First-principles data

According to GFN1-xTB (tight binding), TiSi3C4 (space group P3m1) has a mean electron mass of 1.77 m_e.